First-principles data

rhombohedral K2Na2ScIn3O8 (R-3m), wavelength: 248, thickness: 2000, diameter: 50, bias: 3, gap: HSE06, bands: semilocal
functional: AMSET (on r2SCAN's bands)
electron drift mobility in the photodiode: 111.6 cm²/Vs
hole mobility in the photodiode: 3.3 cm²/Vs